Computed values

According to PBE+U, orthorhombic Al2As2Fe2O9 (space group Pbam) has a total magnetic moment per atom of 0.00 μB/atom.
According to PBE, monoclinic PtZnZr4 (space group C2/m) (+2% isotropic strain within the (001) plane) has a near-Fermi-level density of states (DOS, window half-width ≈ 0.2 eV) of 0.751 states/eV per atom.
At the revPBE level, hexagonal PRuZr (space group P-62m) (in the TiRuP lattice) shows a near-Fermi-level density of states (DOS, window half-width ≈ 0.2 eV) of 0.606 states/eV per atom.
At the r2SCAN level, cubic Laves phase HfZn2 shows a near-Fermi-level density of states (DOS, window half-width ≈ 0.2 eV) of 1.052 states/eV per atom.
At the LDA level, trigonal Co2Pd (space group P-3m1) shows a near-Fermi-level density of states (DOS, window half-width ≈ 0.2 eV) of 0.902 states/eV per atom, an average band velocity magnitude at E_F of 3.670 10⁵ m/s, a spin polarization P close to the Fermi level of -61.07 % and a largest atomic spin magnetic moment of 1.833 μB.
At the PET-MAD-S 1.6 (machine-learned potential) level, body-centered cubic Sr shows a B_0 of 15 GPa. In experiments on Sr (fcc, Fm-3m), the bulk modulus is 11.8 GPa (293 K, adiabatic).
At the PBE level, monoclinic As2Ni (space group C2/c) (+3% uniaxial deformation along [001], cell otherwise fixed) shows an E_strained − E_unstrained of 13.61 meV atom⁻¹ and a σ (uniaxial, tension positive) of 7.656 GPa.
At the HSE06 level, rhombohedral NiO3Sn (space group R3c) shows a calculated E_g of 2.94 eV.
According to PBE+U, monoclinic BaF7FeV (space group C2) has a largest atomic spin magnetic moment of 3.780 μB.
At the PBEsol level, monoclinic HfO6SnZn2 (space group P21/c) shows an electron band mass of 0.27 m_0.
According to PBE, B2 RuTi (remark: without LO-TO splitting) has a top zone-centre optical mode of 217 cm-1.
At the r2SCAN+rVV10 level, Ge4SSe2Te (space group Cm) shows a theoretical density of 5.194 g cm⁻³, a ⟨d_NN⟩ of 2.526 Å, a cell length a of 9.164 Å, a unit-cell parameter b of 7.682 Å, a lattice constant c of 11.94 Å and a conventional unit cell angle β of 112.3 °.
According to rev-vdW-DF2, 3R-WS2 (space group R3m) has a B_0 of 59 GPa. As measured, WS2 (P63/mmc) has a bulk modulus of 61 GPa.
At the EAM (force field) level, monoclinic FePd3 (space group C2/m) shows a lowest optical-branch frequency at the BZ center (negative for an imaginary mode) of 96.13 cm-1.
At the SevenNet-0+D3(BJ) (machine-learned potential) level, orthorhombic ordered Hf0.5Ti0.5NCl (space group Pmm2) shows an E_f of -1.82 eV/atom.
At the PBEsol level, monoclinic ordered Zr0.25Hf0.75Si (space group Pm) shows a calculated E_g of 0.00 eV.